First-principles data

[DFT-LDA] Mo1 Ti1 [Cmmm, orthorhombic] (remark: without LO-TO splitting): highest zone-center phonon = 240 cm-1